{"formula": "rutile MgF2", "sg": "P42/mnm", "case": "interstitial Ni", "xc": "DFT (r2SCAN)", "r_min(Ni–F), charge state q = -1 [Å]": 2.15, "r_min(Ni–F), charge state q = -2 [Å]": 2.09}